In4Ga2AsSb5 in P3m1, Hg substituting for In (site 2 of 4), 1 in 12 by DFT (r2SCAN) => ΔE_sub 0.9 eV
SrPd4Bi2 in I4/mcm, neutral H interstitial, 28-atom cell by hybrid DFT (HSE06) => DOS near EF (about ±0.4 eV) 0.385 states/eV per atom
Sn3GeSi12 in Cm, In substituting for Sn (next to 3 Si and 1 Sn), 1 in 9 by DFT (r2SCAN) => lattice parameter a 13.31 Å, cell length b 3.948 Å, c-axis lattice parameter 13.98 Å, average bond length at the dopant site (4 nearest neighbors) 2.557 Å, relative change in mean atomic volume -0.121 %
CrPdAs (001) surface in Pnma, 3.8 Å slab by PBEsol+SOC => work function Φ 4.3 eV
ZrPdSb in Pnma, neutral Zr-on-Pd antisite, 24-atom cell by HISS => DOS near EF (about ±0.4 eV) 0.404 states/eV per atom
Ti5Ni5Ge6 in Pm, neutral Ge_{Ni} (site 2 of 4), 32-atom simulation cell by BEEF-vdW => DOS near EF (about ±0.4 eV) 0.622 states/eV per atom
Ag3Br2Cl2 (100) surface in P-1, 7.8 Å slab by mBEEF => electron affinity 6.5 eV
AgCuIn2Te4 in I-42m by DFT (r2SCAN) => ΔEf -0.4 eV atom⁻¹
K2FeRuO6 in R3m by PET-OMat-S (machine-learned potential) (remark: doubtful: the cell and its end members may not have kept one structure) => mixing energy relative to KRuO3 and KFeO3 in the R-3m structure -113.8 meV per atom
NaScIn2Cl6 in R3, Mg_{In} (site 2 of 2), 1-in-8 replacement by DFT (PBEsol) => net magnetic moment of the simulation cell (spin only) 0.999 μB, maximum site-projected spin moment 0.182 μB
Mn2Ge (10-10) surface in P-62m, 16.7 Å slab by DFT (r2SCAN) => total magnetic moment per atom 2.2 Bohr magnetons per atom
InAu3Sn3 (0001) surface in R-3, 11.9 Å slab by DFT (r2SCAN) => surface energy σ 0.4 J m⁻²